According to vdW-DF2, trimethyl(pyrrolidino)silane adsorbed on bare θ-TaN(0001), ending in Ta (undissociated, 1.12 molecules/nm²) (remark: the same calculation in r2SCAN+rVV10 missed its lab check; the surface is metastable, as it has a lower form; at best metastable, as a reacted form is lower in r2SCAN+rVV10) has an adsorption energy (negative if bound) of -0.64 eV.
According to DFT (PBEsol), a CuInP2S6-type monolayer of CuInP2Se6 (uniform polarization reversal at fixed lattice) (remark: not checked against measurements) has a switching barrier of 62.8 meV per 10-atom cell.
At the PBE0-D3(BJ)//ωB97X-D3(BJ) level, the gas-phase ion-pair formation e⁻ + Ta(NMe2) → Ta⁺ + NMe2⁻ + e⁻ (remark: not checked against measurements; an atom's spin-orbit lowering may be too small) shows a 0 K thermochemical threshold energy of 10.57 eV.
At the scalar-relativistic CCSD(T) level, the Si + Kr system (two neutral atoms in free space) (lowest electronic state found, relative to the separated-atom limit) (remark: not checked against measurements) shows an interaction energy at a separation of 0.2 Å of 9523.0 eV, an interaction energy at a separation of 0.25 Å of 5921.6 eV, an interaction energy at a separation of 0.3 Å of 3850.0 eV, an interaction energy at a separation of 0.35 Å of 2627.6 eV, an interaction energy at a separation of 0.4 Å of 1877.4 eV and an interaction energy at a separation of 0.45 Å of 1392.8 eV.